{"formula": "Lu3O4", "sg": "Pnma, #62", "xc": "r2SCAN", "max. atomic moment [Bohr magnetons]": 0.09, "μ_0M [T]": 0.00}